Relaxed structures from a DFT study of Ga on Hf's site near the interface of amorphous HfO2 on amorphous In3GaZn2O8

They can include metastable forms and reference structures, such as a clean host or a free molecule. Learned potentials proposed many of the starting structures, and made any amorphous part.

A periodic cell (Ga11Hf39In30O160Zn20, net moment 1 μB), relaxed in HSE06:
260
Lattice="11 0 0 0 11 0 0 0 26.6804" pbc="T T T"
O 4.372 5.776 0.303
In 1.739 9.222 0.256
O 5.058 0.024 0.518
Ga 0.835 4.061 0.749
O 3.508 8.282 0.699
In 9.649 1.807 0.94
O 10.512 5.378 0.907
Zn 5.071 1.874 1.112
O 0.436 7.755 1.091
O 7.055 5.297 1.401
Zn 6.909 7.384 1.407
O 8.866 7.347 1.52
O 7.442 9.679 1.451
In 9.613 9.393 1.782
In 1.913 0.927 1.904
O 0.607 2.568 1.903
O 0.702 10.194 1.884
O 1.95 5.059 1.955
In 4.86 9.519 1.951
In 3.671 6.524 2.079
Zn 7.22 0.405 2.316
O 3.562 2.142 2.441
Zn 5.944 4.132 2.414
In 8.908 5.273 2.352
Ga 0.746 6.451 2.398
O 9.24 0.409 2.48
O 6.463 2.284 2.5
O 5.391 7.623 2.744
O 9.185 3.212 2.779
O 3.108 10.4 2.913
O 2.131 7.363 3.247
Zn 3.028 3.818 3.269
O 4.614 5.038 3.422
O 10.49 6 3.648
O 5.758 10.703 3.553
In 1.521 9.248 3.692
Zn 4.185 0.83 3.864
O 10.238 9.096 3.879
Zn 7.766 2.45 3.974
In -0.001 3.333 4.016
O 7.892 5.635 4.242
O 0.638 1.276 4.335
In 9.919 0.111 4.533
O 1.843 4.005 4.747
In 5.744 6.582 4.662
In 9.215 7.394 4.684
O 7.987 0.681 4.944
O 7.254 8.103 4.877
In 6.601 9.939 5.338
O 3.439 1.294 5.526
O 9.79 3.68 5.648
O 7.048 3.103 5.685
O 3.8 6.908 5.681
O 1.806 9.296 5.744
Ga 8.076 4.66 5.858
In 2.57 5.26 6.231
In 1.496 1.085 6.28
O 4.708 9.704 6.341
O 6.3 5.522 6.356
O 10.608 0.009 6.549
Ga 3.312 8.468 6.526
O 9.872 7.903 6.57
Ga 4.233 0.4 6.945
Zn 5.49 3.605 6.898
In 7.598 1.435 6.952
Zn 0.284 9.154 6.998
O 7.406 10.373 7.218
O 5.54 1.582 7.415
O 3.813 4.275 7.507
O 8.789 5.293 7.464
O 0.988 5.489 7.499
In 10.54 3.953 7.686
O 2.704 0.266 7.933
O 0.814 2.228 7.94
Ga 9.122 7.022 7.961
O 9.044 2.303 8.089
Zn 6.327 6.052 8.183
O 2.755 8.108 8.25
In 10.261 0.568 8.594
O 6.3 4.09 8.833
O 7.507 7.545 8.751
O 0.431 9.755 8.888
Zn 1.431 6.705 8.997
In 7.002 9.653 9.099
O 10.372 6.998 9.316
Zn 5.399 1.345 9.438
Zn 2.091 1.927 9.385
In 4.256 4.474 9.563
In 2.566 9.776 9.55
O 5.011 10.411 9.576
O 7.264 1.285 9.774
In 7.982 3.361 9.787
O 9.992 4.229 9.82
O 5.223 6.422 9.841
O 8.997 10.039 9.762
O 3.944 2.462 9.905
O 2.607 5.653 10.277
Ga 10.457 8.789 10.286
O 10.382 1.189 10.55
O 1.263 8.033 10.743
O 2.267 0.449 10.761
Ga 9.76 5.891 10.824
In 6.96 7.047 10.999
O 1.608 2.979 11.217
O 7.963 5.262 11.204
In 3.733 7.173 11.167
O 6.613 9.068 11.172
In 8.485 0.579 11.286
O 9.128 7.654 11.349
O 3.545 9.152 11.501
Ga 5.132 10.136 11.541
In 10.571 3.021 11.607
O 8.478 2.712 11.832
Zn 0.723 0.373 11.889
In 3.509 1.934 11.946
O 3.991 4.077 12.134
O 10.749 9.679 12.139
O 5.377 0.898 12.233
In 1.971 4.795 12.158
O 10.796 5.203 12.241
O 5.38 6.749 12.561
In 1.245 8.285 12.818
Zn 7.994 4.222 12.956
O 2.602 6.624 13.149
In 9.073 8.773 13.118
O 8.023 10.692 13.061
O 10.799 1.522 13.184
Ga 4.928 5.104 13.293
O 2.557 1.043 13.588
O 5.161 9.868 13.655
O 6.338 4.112 13.857
O 10.648 7.437 13.907
O 1.181 3.965 14.02
Zn 5.853 8.071 13.982
O 7.697 7.716 14.129
Hf 6.317 0.441 14.216
Zn 3.327 10.392 14.312
Hf 10.898 5.551 14.504
O 9.039 4.706 14.564
Zn 9.74 0.761 14.694
O 2.183 8.794 14.653
Hf 1.129 2.055 14.75
O 4.238 5.314 15.012
O 5.174 1.945 15.127
Hf 3.126 7.046 15.346
O 0.463 0.025 15.438
O 8.031 0.548 15.403
Zn 8.225 6.619 15.586
O 10.34 2.513 15.659
O 4.885 8.004 15.682
Hf 5.744 3.94 15.825
O 1.465 6 15.816
O 2.455 2.34 16.249
Ga 9.073 3.691 16.226
O 5.831 10.756 16.15
O 3.12 10.695 16.281
O 6.73 5.575 16.424
O 10 6.091 16.415
O 7.405 2.873 16.455
Hf 1.346 9.775 16.691
Hf 4.308 1.188 16.845
O 7.64 8.002 17.045
Hf 5.819 8.986 17.184
Hf 7.8 0.971 17.35
O 2.539 7.859 17.292
O 4.527 3.455 17.381
O 10.86 8.355 17.396
O 0.373 4.194 17.61
Hf 0.724 6.448 17.688
O 9.498 10.72 17.658
O 8.845 4.733 17.799
Hf 2.172 3.377 17.922
O 5.934 1.29 18.29
O 9.216 2.082 18.326
Hf 6.994 6.142 18.328
Hf 9.077 8.834 18.303
O 5.352 7.411 18.459
O 4.518 9.911 18.532
O 7.242 10.075 18.515
O 1.309 10.696 18.492
O 3.396 1.841 18.692
O 2.317 5.265 18.764
O 0.929 2.173 19.104
Hf 10.5 0.592 19.244
Hf 10.211 3.689 19.293
O 6.116 4.734 19.252
Hf 5.262 2.97 19.448
O 8.398 7.18 19.436
Hf 3.615 8.175 19.385
O 10.733 5.886 19.481
O 1.521 7.735 19.741
O 10.028 9.506 19.991
Hf 5.938 10.724 20.044
Hf 2.515 0.682 20.105
O 6.846 2.375 20.492
O 8.704 4.492 20.478
Hf 1.583 5.799 20.645
O 4.541 1.048 20.738
O 9.876 1.992 20.705
O 3.677 6.637 20.705
O 2.74 9.715 20.735
O 5.112 9.067 20.91
O 0.656 0.201 21.012
O 0.512 4.026 21.002
O 4.325 3.711 21.123
Hf 9.345 6.29 21.064
Hf 0.719 9.083 21.187
O 7.367 10.628 21.391
O 2.332 1.949 21.718
Hf 7.609 3.465 21.908
O 0.135 6.973 21.862
Hf 0.345 2.175 22.074
O 8.109 7.568 22.059
Hf 4.444 5.492 22.231
O 6.465 5.173 22.33
O 2.304 5.622 22.535
Hf 4.197 2.153 22.646
Hf 3.939 9.132 22.585
Hf 8.259 9.482 22.639
O 1.997 8.555 22.806
O 10.273 9.388 22.791
O 8.905 5.26 22.948
O 4.214 0.037 23.111
O 6.257 2.362 23.195
O 8.958 2.586 23.249
O 4.859 7.366 23.262
O 4.091 4.045 23.632
O 0.62 0.686 23.712
Hf 7.313 6.543 23.743
O 0.463 3.267 23.813
Hf 1.386 6.862 23.806
O 7.337 8.6 24.237
O 8.647 10.878 24.227
Hf 9.736 4.223 24.539
Hf 7.576 1.685 24.615
O 3.246 1.835 24.563
Hf 10.547 10.247 24.679
O 3.795 9.194 24.826
O 6.164 0.186 24.916
O 10.984 5.901 24.894
O 5.815 5.798 24.976
O 2.854 6.307 25.025
Hf 1.19 1.907 25.245
O 0.62 8.501 25.228
Hf 4.155 0.114 25.253
O 8.045 3.491 25.432
O 8.504 6.171 25.38
Hf 3.858 4.334 25.596
Hf 4.546 7.387 25.562
Hf 7.335 9.893 26.05
O 10.877 0.57 26.183
O 10.602 3.117 26.192
O 9.331 9.139 26.201
O 2.174 3.513 26.277
Zn 6.773 4.651 26.285
Hf 10.061 7.102 26.343
O 5.268 3.2 26.425
O 2.4 0.277 26.491
O 6.087 8.302 26.533
O 7.99 0.955 26.585

A periodic cell (Ga11Hf39In30O160Zn20, net moment 1 μB), relaxed in HSE06:
260
Lattice="11 0 0 0 11 0 0 0 26.6804" pbc="T T T"
O 4.35 5.783 0.311
In 1.728 9.234 0.255
O 5.053 0.033 0.525
O 3.491 8.288 0.707
Ga 0.836 4.071 0.75
In 9.65 1.816 0.945
O 10.514 5.391 0.911
Zn 5.07 1.887 1.106
O 0.423 7.774 1.105
O 7.042 5.31 1.416
Zn 6.908 7.396 1.414
O 8.863 7.355 1.545
O 7.435 9.675 1.461
In 9.612 9.399 1.783
In 1.913 0.936 1.903
O 0.609 2.581 1.909
In 4.856 9.522 1.949
O 0.7 10.208 1.887
O 1.946 5.066 1.961
In 3.664 6.53 2.089
Zn 7.217 0.415 2.296
In 8.904 5.275 2.347
O 3.563 2.15 2.436
Zn 5.94 4.137 2.425
Ga 0.738 6.458 2.399
O 9.237 0.413 2.48
O 6.455 2.291 2.505
O 9.182 3.214 2.772
O 5.382 7.629 2.751
O 3.109 10.408 2.913
Zn 3.024 3.822 3.263
O 2.122 7.365 3.257
O 4.608 5.042 3.43
O 5.759 10.709 3.548
O 10.49 5.989 3.652
In 1.521 9.255 3.686
Zn 4.191 0.839 3.853
O 10.243 9.099 3.879
Zn 7.768 2.445 3.967
In 0.001 3.337 4.006
O 7.891 5.63 4.238
O 0.64 1.277 4.33
In 9.923 0.113 4.526
O 1.845 3.995 4.747
In 5.747 6.582 4.658
In 9.218 7.392 4.671
O 7.99 0.678 4.938
O 7.258 8.098 4.873
In 6.605 9.937 5.322
O 3.441 1.296 5.518
O 9.79 3.667 5.642
O 7.054 3.095 5.682
O 3.805 6.905 5.676
O 1.816 9.307 5.74
Ga 8.077 4.655 5.849
In 2.583 5.253 6.219
In 1.5 1.079 6.27
O 6.301 5.515 6.348
O 4.714 9.7 6.331
O 10.611 0.005 6.544
Ga 3.317 8.466 6.515
O 9.881 7.899 6.559
Ga 4.236 0.395 6.926
In 7.611 1.421 6.941
Zn 5.494 3.592 6.881
Zn 0.29 9.152 6.985
O 7.418 10.358 7.202
O 5.551 1.567 7.398
O 3.82 4.261 7.498
O 8.792 5.287 7.454
O 0.997 5.48 7.48
In 10.55 3.945 7.665
O 2.718 0.269 7.934
O 0.817 2.213 7.935
Ga 9.131 7.016 7.946
O 9.054 2.284 8.086
Zn 6.341 6.044 8.17
O 2.768 8.105 8.241
In 10.284 0.562 8.592
O 7.519 7.543 8.743
O 6.308 4.071 8.814
O 0.457 9.753 8.877
Zn 1.446 6.702 8.968
In 7.018 9.655 9.085
O 10.388 6.982 9.294
Zn 5.407 1.319 9.411
Zn 2.108 1.912 9.373
In 2.595 9.77 9.546
In 4.276 4.462 9.55
O 5.017 10.388 9.575
O 7.274 1.226 9.739
In 7.986 3.338 9.758
O 9.999 4.208 9.787
O 5.243 6.416 9.826
O 9.026 10.017 9.751
O 3.966 2.445 9.884
O 2.624 5.656 10.242
Ga 10.484 8.772 10.261
O 10.4 1.154 10.57
O 1.264 8.029 10.73
O 2.294 0.433 10.776
Ga 9.768 5.863 10.794
In 6.977 7.049 10.975
O 1.618 2.947 11.168
O 7.967 5.251 11.164
In 3.762 7.157 11.158
O 6.661 9.086 11.177
In 8.481 0.542 11.264
O 9.154 7.631 11.319
O 3.571 9.134 11.494
Ga 5.153 10.127 11.541
In 10.574 3.013 11.568
O 8.473 2.683 11.782
Zn 0.735 0.375 11.89
In 3.545 1.932 11.922
O 4.015 4.08 12.078
In 1.988 4.78 12.095
O 5.417 0.895 12.233
O 10.809 5.146 12.197
O 10.785 9.678 12.182
O 5.42 6.736 12.548
In 1.253 8.229 12.806
Zn 7.95 4.184 12.912
O 2.649 6.605 13.117
In 9.13 8.684 13.102
O 8.17 10.688 13.101
O 10.774 1.585 13.238
Ga 4.92 5.097 13.282
O 2.589 1.044 13.583
O 5.183 9.874 13.641
O 6.293 4.038 13.816
O 1.289 3.896 13.911
O 10.678 7.332 13.865
Zn 5.832 8.061 13.976
Hf 6.336 0.453 14.241
O 7.687 7.803 14.156
Zn 3.358 10.352 14.316
Zn 9.702 0.486 14.443
O 8.961 4.737 14.462
Hf 10.902 5.396 14.479
O 2.159 8.795 14.631
Hf 1.203 2.019 14.716
O 4.269 5.323 15.01
O 5.186 1.915 15.143
Hf 3.099 7.027 15.337
O 0.399 0.119 15.448
O 8.078 0.648 15.372
Zn 8.273 6.694 15.558
O 4.856 8.005 15.668
O 10.564 3.205 15.772
Hf 5.768 3.924 15.808
O 1.49 5.895 15.798
O 5.863 10.733 16.139
O 2.453 2.328 16.255
O 10.004 6.001 16.292
O 3.087 10.704 16.259
O 7.461 2.912 16.428
Ga 8.961 4.085 16.357
O 6.816 5.535 16.396
Hf 1.321 9.763 16.692
Hf 4.333 1.154 16.872
O 7.651 7.952 17.067
O 2.443 7.872 17.221
Hf 5.832 8.933 17.19
Hf 7.836 1.01 17.323
O 4.557 3.423 17.364
O 10.8 8.332 17.359
O 0.295 4.125 17.611
Hf 0.639 6.429 17.6
O 9.497 10.7 17.646
Hf 2.152 3.338 17.933
O 8.656 4.664 18.094
O 5.973 1.298 18.293
O 9.266 2.037 18.305
Hf 7.088 6.037 18.348
Hf 9.045 8.839 18.332
O 5.315 7.415 18.435
O 4.514 9.938 18.499
O 7.238 10.053 18.51
O 1.31 10.663 18.48
O 3.411 1.837 18.69
O 2.234 5.232 18.714
O 0.959 2.133 19.125
Hf 10.504 0.578 19.243
Hf 10.071 3.689 19.326
O 5.995 4.807 19.314
Hf 3.642 8.185 19.405
Hf 5.269 2.994 19.454
O 10.711 5.904 19.457
O 8.368 7.204 19.488
O 1.537 7.762 19.758
O 10.033 9.511 19.995
Hf 5.928 10.719 20.022
Hf 2.512 0.695 20.113
O 6.854 2.436 20.505
O 8.707 4.519 20.624
Hf 1.553 5.808 20.607
O 4.548 1.05 20.739
O 9.857 1.982 20.7
O 3.66 6.603 20.664
O 2.739 9.739 20.757
O 5.086 9.054 20.888
O 0.652 0.207 21.014
O 0.485 4.032 20.996
O 4.311 3.698 21.136
Hf 9.333 6.334 21.098
Hf 0.724 9.093 21.191
O 7.34 10.629 21.385
O 2.325 1.952 21.726
O 0.128 6.993 21.861
Hf 7.554 3.499 21.972
Hf 0.337 2.199 22.057
O 8.087 7.596 22.091
Hf 4.416 5.499 22.215
O 6.435 5.201 22.371
O 2.28 5.638 22.512
Hf 3.925 9.149 22.595
Hf 4.186 2.16 22.652
Hf 8.239 9.511 22.657
O 1.988 8.568 22.82
O 10.253 9.403 22.796
O 8.877 5.316 23.021
O 4.217 0.046 23.12
O 6.231 2.371 23.235
O 8.93 2.612 23.273
O 4.829 7.378 23.259
O 4.066 4.059 23.629
O 0.612 0.696 23.714
O 0.445 3.276 23.811
Hf 7.294 6.571 23.774
Hf 1.373 6.864 23.798
O 8.637 10.903 24.241
O 7.31 8.632 24.255
O 3.236 1.843 24.567
Hf 9.728 4.23 24.551
Hf 7.563 1.701 24.651
Hf 10.539 10.261 24.678
O 3.779 9.208 24.837
O 6.156 0.198 24.933
O 10.964 5.918 24.897
O 5.791 5.813 24.994
O 2.838 6.312 25.022
Hf 1.182 1.917 25.242
O 0.608 8.513 25.232
Hf 4.147 0.126 25.26
O 8.467 6.214 25.436
O 8.045 3.505 25.468
Hf 3.856 4.343 25.594
Hf 4.52 7.397 25.573
Hf 7.321 9.898 26.062
O 10.869 0.583 26.186
O 10.603 3.127 26.201
O 9.32 9.153 26.21
O 2.171 3.522 26.277
Zn 6.769 4.678 26.296
Hf 10.052 7.116 26.349
O 5.271 3.205 26.416
O 2.393 0.289 26.495
O 6.065 8.312 26.547
O 7.974 0.963 26.613

A periodic cell (Ga11Hf39In30O160Zn20, charge -1), relaxed in HSE06:
260
Lattice="11 0 0 0 11 0 0 0 26.6804" pbc="T T T"
In 1.731 9.233 0.25
O 4.361 5.787 0.308
O 5.044 0.041 0.529
O 3.495 8.29 0.707
Ga 0.835 4.07 0.751
In 9.647 1.817 0.942
O 10.515 5.392 0.916
Zn 5.06 1.891 1.113
O 0.427 7.771 1.101
O 7.047 5.311 1.41
Zn 6.907 7.398 1.408
O 8.863 7.355 1.536
O 7.435 9.677 1.454
In 9.608 9.401 1.781
In 1.911 0.937 1.903
O 0.607 2.581 1.912
In 4.855 9.526 1.948
O 0.698 10.207 1.885
O 1.947 5.066 1.96
In 3.665 6.534 2.082
Zn 7.213 0.421 2.281
O 3.557 2.152 2.445
Zn 5.94 4.142 2.418
In 8.904 5.279 2.351
Ga 0.738 6.458 2.397
O 9.234 0.417 2.482
O 6.455 2.296 2.504
O 5.384 7.632 2.748
O 9.179 3.218 2.777
O 3.106 10.409 2.916
Zn 3.024 3.827 3.271
O 2.123 7.368 3.252
O 4.609 5.046 3.425
O 5.76 10.715 3.543
O 10.488 6 3.652
In 1.515 9.255 3.684
Zn 4.186 0.836 3.864
O 10.234 9.103 3.877
Zn 7.762 2.448 3.974
In -0.001 3.339 4.014
O 7.888 5.637 4.241
O 0.638 1.281 4.332
In 9.917 0.119 4.531
In 5.743 6.587 4.662
In 9.212 7.398 4.677
O 1.842 4.009 4.752
O 7.986 0.686 4.949
O 7.252 8.109 4.87
In 6.601 9.948 5.326
O 3.442 1.302 5.526
O 9.789 3.68 5.644
O 7.047 3.103 5.687
O 3.8 6.911 5.673
O 1.804 9.301 5.734
Ga 8.074 4.66 5.855
In 2.576 5.263 6.236
In 1.497 1.086 6.277
O 4.705 9.709 6.321
O 6.3 5.526 6.354
O 10.607 0.013 6.543
Ga 3.31 8.474 6.513
O 9.872 7.907 6.561
Ga 4.232 0.4 6.945
Zn 5.492 3.602 6.903
In 7.595 1.432 6.962
Zn 0.284 9.157 6.991
O 7.397 10.369 7.212
O 5.538 1.58 7.416
O 3.819 4.28 7.511
O 8.793 5.298 7.454
O 0.99 5.493 7.493
In 10.543 3.954 7.683
O 2.7 0.257 7.922
O 0.821 2.231 7.933
Ga 9.124 7.026 7.955
O 9.05 2.302 8.081
Zn 6.33 6.048 8.184
O 2.76 8.108 8.233
In 10.264 0.57 8.592
O 7.51 7.544 8.739
O 6.308 4.084 8.827
O 0.431 9.758 8.873
Zn 1.44 6.708 8.996
In 7 9.648 9.097
O 10.377 7.001 9.304
Zn 5.403 1.331 9.448
Zn 2.086 1.925 9.39
In 2.566 9.767 9.547
In 4.265 4.463 9.574
O 5.002 10.401 9.566
O 8.998 10.043 9.747
O 7.271 1.28 9.76
In 7.99 3.362 9.789
O 9.998 4.226 9.803
O 5.237 6.41 9.842
O 3.947 2.451 9.896
O 2.616 5.653 10.266
Ga 10.462 8.795 10.279
O 10.393 1.195 10.545
O 1.278 8.042 10.71
O 2.272 0.44 10.754
Ga 9.769 5.892 10.81
In 6.978 7.042 11.006
O 6.599 9.054 11.15
O 1.617 2.97 11.203
O 7.979 5.257 11.199
In 3.757 7.157 11.173
In 8.496 0.582 11.281
O 9.132 7.659 11.335
O 3.543 9.138 11.505
Ga 5.13 10.125 11.544
In 10.58 3.023 11.615
O 8.486 2.711 11.818
Zn 0.736 0.386 11.901
In 3.518 1.925 11.947
O 4.007 4.077 12.102
In 1.981 4.789 12.149
O 10.767 9.687 12.105
O 5.373 0.882 12.219
O 10.808 5.195 12.208
O 5.406 6.741 12.557
In 1.298 8.312 12.787
Zn 8.039 4.213 12.976
O 8.008 10.67 13.026
O 2.621 6.616 13.126
In 9.106 8.778 13.115
O 10.786 1.519 13.19
Ga 4.951 5.088 13.277
O 2.546 1.032 13.576
O 5.166 9.851 13.657
O 6.351 4.067 13.806
O 10.699 7.459 13.834
O 1.189 3.945 13.988
Zn 5.882 8.057 13.989
O 7.728 7.712 14.118
Hf 6.331 0.405 14.232
Zn 3.335 10.4 14.334
Hf 10.932 5.582 14.49
O 9.077 4.692 14.566
O 2.215 8.783 14.64
Zn 9.756 0.775 14.742
Hf 1.125 2.061 14.755
O 4.28 5.305 14.992
O 5.173 1.908 15.1
Hf 3.151 7.033 15.345
O 0.478 0.014 15.443
O 8.054 0.43 15.397
Zn 8.283 6.613 15.577
O 10.344 2.514 15.684
O 4.912 7.988 15.678
Hf 5.797 3.907 15.79
O 1.546 5.918 15.81
O 2.453 2.362 16.246
O 5.842 10.744 16.179
Ga 9.106 3.747 16.313
O 10.104 6.165 16.27
O 3.116 10.712 16.294
O 7.446 2.807 16.374
O 6.775 5.539 16.388
Hf 1.357 9.767 16.712
Hf 4.332 1.193 16.851
O 7.679 7.945 17.061
Hf 5.855 8.917 17.209
Hf 7.798 0.933 17.33
O 2.522 7.86 17.266
O 4.614 3.397 17.351
O 10.863 8.361 17.428
O 0.285 4.179 17.607
Hf 0.666 6.429 17.614
O 9.504 10.693 17.662
Hf 2.088 3.359 17.925
O 8.711 4.622 17.939
O 5.947 1.273 18.316
O 9.194 2.02 18.344
Hf 7.142 5.981 18.319
Hf 9.076 8.818 18.326
O 5.347 7.39 18.448
O 4.53 9.898 18.535
O 7.249 10.043 18.524
O 1.307 10.693 18.509
O 3.38 1.866 18.694
O 2.283 5.223 18.751
O 0.896 2.164 19.119
Hf 10.478 0.583 19.259
Hf 10.085 3.695 19.279
O 6.034 4.771 19.293
Hf 5.252 2.983 19.44
Hf 3.655 8.157 19.378
O 10.72 5.918 19.471
O 8.391 7.181 19.47
O 1.547 7.752 19.773
O 10.024 9.505 20.017
Hf 5.925 10.718 20.03
Hf 2.503 0.69 20.103
O 6.83 2.406 20.51
O 8.672 4.53 20.548
Hf 1.565 5.802 20.613
O 4.533 1.044 20.74
O 9.836 1.994 20.721
O 3.676 6.609 20.688
O 2.745 9.738 20.759
O 5.107 9.054 20.916
O 0.647 0.216 21.022
O 0.462 4.046 21.006
O 4.318 3.701 21.139
Hf 9.35 6.318 21.081
Hf 0.732 9.092 21.186
O 7.351 10.634 21.391
O 2.321 1.964 21.718
Hf 7.576 3.479 21.934
O 0.135 6.991 21.878
Hf 0.331 2.209 22.05
O 8.1 7.584 22.079
Hf 4.429 5.492 22.216
O 6.449 5.185 22.362
O 2.289 5.626 22.52
Hf 4.184 2.158 22.642
Hf 3.931 9.147 22.583
Hf 8.251 9.499 22.642
O 1.992 8.566 22.824
O 10.262 9.402 22.802
O 8.893 5.293 22.993
O 4.216 0.046 23.122
O 6.238 2.37 23.228
O 8.933 2.605 23.274
O 4.837 7.375 23.272
O 4.073 4.053 23.635
O 0.613 0.695 23.717
O 0.445 3.276 23.816
Hf 7.305 6.558 23.755
Hf 1.376 6.861 23.787
O 7.324 8.619 24.247
O 8.635 10.894 24.241
Hf 9.726 4.232 24.548
Hf 7.563 1.701 24.637
O 3.232 1.841 24.566
Hf 10.541 10.26 24.675
O 3.779 9.209 24.841
O 6.156 0.195 24.933
O 10.975 5.913 24.9
O 5.805 5.812 24.989
O 2.842 6.31 25.025
Hf 1.18 1.917 25.238
O 0.608 8.511 25.234
Hf 4.146 0.126 25.256
O 8.485 6.197 25.413
O 8.045 3.499 25.468
Hf 3.851 4.346 25.593
Hf 4.528 7.396 25.558
Hf 7.328 9.894 26.048
O 10.867 0.585 26.188
O 10.602 3.13 26.203
O 9.325 9.149 26.209
O 2.171 3.521 26.28
Zn 6.767 4.672 26.292
Hf 10.059 7.115 26.343
O 5.264 3.211 26.426
O 2.391 0.288 26.497
O 6.069 8.314 26.54
O 7.974 0.96 26.61
